Compound  Space group  Functional  Result
BaNiAs2  Fmm2  DFT (r2SCAN)  shortest Ni–As bond length 2.35 Å; shortest As–As bond length 2.47 Å; shortest Ba–As bond length 3.33 Å
Bi2CuVO7  P-1  DFT (r2SCAN)  shortest V–O bond length 1.68 Å; shortest Cu–O bond length 1.82 Å; shortest Bi–O bond length 2.28 Å
lanthanum diantimonide (LaSb2)  P2_1/c  r2SCAN+rVV10  shortest Sb–Sb bond length 2.87 Å; shortest La–Sb bond length 3.27 Å
YRh2Ga5  Immm  DFT (r2SCAN)  shortest Rh–Ga bond length 2.40 Å; shortest Y–Rh bond length 3.22 Å
Sc2InAlC  P4/mmm  DFT (r2SCAN)  shortest Al–C bond length 2.00 Å; shortest Sc–C bond length 2.30 Å; shortest Sc–In bond length 3.05 Å
Ho-123 (Ba2HoCu3O7)  -  DFT (r2SCAN)  shortest Cu–O bond length 1.85 Å; shortest Ho–O bond length 2.37 Å; shortest Ba–O bond length 2.73 Å
LuBi3O4Cl4  Amm2  r2SCAN+rVV10  shortest Bi–O bond length 2.25 Å; shortest Lu–O bond length 2.25 Å; shortest Lu–Cl bond length 2.88 Å; shortest Bi–Cl bond length 3.04 Å
Mg2Pd5Zn5  C2/m  DFT (r2SCAN)  shortest Pd–Zn bond length 2.57 Å; shortest Mg–Pd bond length 2.64 Å
HfCoNiCu  Pmmm  DFT (r2SCAN)  shortest Hf–Co bond length 2.56 Å; shortest Ni–Cu bond length 2.56 Å
SrScInBr6  P-31c  r2SCAN+rVV10  shortest Sc–Br bond length 2.66 Å; shortest Sr–Br bond length 3.03 Å; shortest In–Br bond length 3.23 Å
La2Mg4RuIr  Amm2  DFT (r2SCAN)  shortest La–Ru bond length 2.40 Å; shortest Mg–Ru bond length 2.75 Å; shortest La–Ir bond length 2.77 Å; shortest Mg–Ir bond length 2.77 Å
FeSbO2Br  P21  r2SCAN+U+rVV10  shortest Sb–O bond length 2.03 Å; shortest Fe–O bond length 2.07 Å; shortest Fe–Br bond length 2.63 Å
AgScSnS3  Cmcm  DFT (r2SCAN)  shortest Ag–S bond length 2.41 Å; shortest Sc–S bond length 2.58 Å; shortest Sn–S bond length 2.61 Å
SmZnAsO  P4/nmm  DFT (r2SCAN)  shortest Sm–O bond length 2.30 Å; shortest Zn–As bond length 2.55 Å
Ca3InO  Pm-3m  DFT (r2SCAN)  shortest Ca–O bond length 2.43 Å; shortest Ca–In bond length 3.44 Å
TlIn5Cl6  C2/m  r2SCAN+rVV10  shortest In–Cl bond length 2.89 Å; shortest Tl–Cl bond length 3.06 Å